Computed values

crystal & symmetry & case & theory & remark & result \\
\hline
Bi2MgSe4 & R-3m & - & r2SCAN+rVV10 & - & mean on-site force constant Φii of Bi 98 N/m; mean on-site force constant Φii of Mg 54 N/m; mean on-site force constant Φii of Se 79 N/m \\
Pd3S & Cmcm & hole transport & r2SCAN + spin-orbit coupling & The undoped crystal's own electrons and holes change the coefficient by 10 μV/K or more up to 10²¹ per cm³ at 300 K, up to 10²¹ at 600 K and up to 10²¹ at 900 K, and the second set's often at heavier doping and lower temperature too. Those values, of which some even have their sign reversed, hang on the overlap, and on giving electrons and holes the same relaxation time. r2SCAN can close a real gap. HSE06 gives these bands no gap & highest power factor normalised by the relaxation time at room temperature 1.7 ×10¹⁰ W/(m K² s); highest power factor normalised by the relaxation time at 600 K 0.50 ×10¹⁰ W/(m K² s) \\
GaTiSbO6 & P4_2nm & for T = 300 K & r2SCAN & - & frequency ω at which the normalized cumulative κL of 100 nm grains reaches 50% 112 cm^-1; frequency ω at which the normalized cumulative κL of 100 nm grains reaches 90% 277 cm^-1 \\
Bi2Sn3Se6 & R-3m & electrons & HSE06 + spin-orbit coupling & - & Seebeck coefficient α for a doping density of 1e+18/cm³ at 900 K 93 uV/K; Seebeck coefficient α for a doping density of 1e+19/cm³ at 900 K 77 uV/K; Seebeck coefficient α for a doping density of 1e+20/cm³ at 900 K -61 uV/K \\
monoclinic Ba2BiTaO6 & - & free carriers (electrons) & r2SCAN + spin-orbit coupling & - & Seebeck coefficient α for a doping density of 1e+18/cm³ at room temperature -419 uV/K; Seebeck coefficient α for a doping density of 1e+19/cm³ at room temperature -231 uV/K; Seebeck coefficient α for a doping density of 1e+20/cm³ at room temperature -115 uV/K; Seebeck coefficient α for a doping density of 1e+21/cm³ at room temperature -50 uV/K \\
In4As3P & P-43m & - & r2SCAN and r2SCAN+rVV10 & - & highest LO frequency of the IR-active modes 314 cm^-1 \\
Hg3BeTe4 & P-43m & - & r2SCAN+rVV10 & without LO-TO splitting & highest-frequency Γ mode without LO–TO splitting 398 cm^-1 \\
Ti8ON7 & Fm-3m & for T = 600 K & r2SCAN & - & median heat-carrier MFP 94 nm; median speed of heat-carrying phonons 5.3 km/s; median relaxation time of heat-carrying phonons 14 ps \\
KFe2S3 & Cmcm & - & r2SCAN & without LO-TO splitting & highest-frequency Γ mode without LO–TO splitting 410 cm^-1 \\
Sr5Ga6O14 & P21/c & electrons & r2SCAN + spin-orbit coupling & - & Seebeck coefficient α for a doping density of 1e+18/cm³ at 900 K -511 uV/K; Seebeck coefficient α for a doping density of 1e+19/cm³ at 900 K -315 uV/K; Seebeck coefficient α for a doping density of 1e+20/cm³ at 900 K -138 uV/K \\
InGaAlSb3 & Imm2 & - & r2SCAN+rVV10 & - & mean phonon frequency ⟨ω⟩ for In atoms 120 cm^-1; mean phonon frequency ⟨ω⟩ for Ga atoms 157 cm^-1; mean phonon frequency ⟨ω⟩ for Al atoms 273 cm^-1; mean phonon frequency ⟨ω⟩ for Sb atoms 124 cm^-1 \\
Ta3B2 & P4/mbm & - & r2SCAN & - & phonon energy ħω below which 50% of the resistivity ρ(77 K) arises 20 meV \\